weberite Na$_2$NiInF$_7$ by r2SCAN+U → F$_{vib}$ including zero-point energy at 50 K 47 meV/atom, F$_{vib}$ including zero-point energy at 100 K 45 meV/atom, F$_{vib}$ including zero-point energy at 200 K 32 meV/atom, F$_{vib}$ including zero-point energy at 298 K 10 meV/atom, F$_{vib}$ including zero-point energy at 600 K -98 meV/atom, F$_{vib}$ including zero-point energy at 1000 K -298 meV/atom